Computed values

PBEsol run on Pd₃LiH₄ [Pm3̄m, #221] finished: density = 8.50 g/cc, total density of states (TDOS) at EF = 0.28 per eV per atom